Computed values

CdAl4SbAsP2Se (Pm) | PET-OMAD-S (machine-learned potential) | volume per atom: 24 Å^3/atom